{"compound": "splitting of surface-bound Si₂H₆ into 2 surface-bound SiH₃ fragments on molybdenum(321) with a pre-existing iodine coverage of 6.3 atoms per nm²", "system": "A = 1.11 nm²", "method": "RPBE//rev-vdW-DF2", "remark": "not checked against measurements; the layer rearranges into a higher form than its reference, and a lower one may exist; an adsorbate has partly split; an adsorbed state may be short-lived; it may split as it lands", "reaction energy with each species adsorbed separately [eV]": -1.45}
{"compound": "GaAs (110) surface, otherwise clean", "system": "reaction CH3* → CH2* + H* (decomposition of an adsorbed fragment; the group's H moves to a surface Ga atom that is two bonds from its site, and its C atom bonds to a surface As atom that is bonded to its site) at two bonded surface atoms (Ga-CH3 and As-H), surface supercell of 1.35 nm²", "method": "r2SCAN+rVV10", "remark": "not checked against measurements", "ΔE_rxn [eV]": 1.27}
{"compound": "hydrogen-terminated germanium (111) with one Ge-H bond per top-layer atom", "system": "etch step (*Ge)GeF3 + H2O(g) → *GeH + GeF3(OH)(g) (H2O breaking the last Ge-Ge back bond; once the site has reacted with 2 HF), in-plane cell area of 1.25 nm²", "method": "RPBE//r2SCAN+rVV10", "remark": "not checked against measurements; may include the relief of strain in an etched pit", "energy of the separated products relative to the separated reactants [eV]": -0.06, "final-state energy relative to the separated reactants (products still adsorbed) [eV]": 0.21, "desorption energy of the gas-phase product [eV]": -0.27}
{"compound": "clean AlN(101̄0) surface", "system": "reaction Si2H6(g) → SiH3* + SiH3* (dissociative adsorption; SiH3 goes to the N atom and SiH3 to the Al atom) at two bonded surface atoms (bare Al and bare N), simulation cell of area 1.23 nm²", "method": "rev-vdW-DF2//r2SCAN+rVV10", "remark": "not checked against measurements; other bonds change too", "final-state energy referenced to the separated reactants [eV]": -2.64}